Calculated properties

1. adsorbed CH3CH(CH3)OH on Mo(110) with preadsorbed CO at 10.7 per nm², surface cell area 1.12 nm²: rev-vdW-DF2 (remark: this method missed its lab check on clean surfaces) adsorption energy (negative if bound) -0.25 eV
2. ZnInGaO4 (R3m), Pt on Ga's site, ordered model, charge -1, Pt relaxed off the site: HSE06 (remark: its small supercell probably lowers the symmetry) on-site force constant of Pt (softest direction) 11.0 eV/Å², on-site force constant of Pt (intermediate direction) 32.0 eV/Å², on-site force constant of Pt (stiffest direction) 35.0 eV/Å²